Calculated properties

## amorphous Si3N4 with 4.3 NH2 and 4.3 NH per nm² versus amorphous SiO2 with 4.1 OH per nm², initial uptake of MoCl5 after the inhibitor acetylacetone (enol) (100 Pa; a full layer wherever it stays), precursor at 10 Pa
transition-state theory on rev-vdW-DF2//r2SCAN+rVV10 (no better than guessing on published processes) results
remark: this method missed its lab check on sticking probabilities; first steps on ideal surfaces, not a film's selectivity; one patch of a glass that a learned potential made; the limits are for a further step that takes 1 s or no time; the slab has a lower form; this approach missed its lab check on selectivity; uptake on Si3N4 may be too high; uptake on SiO2 may be too low
lower limit of log10 of the uptake rate on Si3N4 over that on SiO2 at 550 °C: 1.5
upper end of the estimated range of log10 of the Si3N4-to-SiO2 uptake rate ratio at 550 °C: 2.5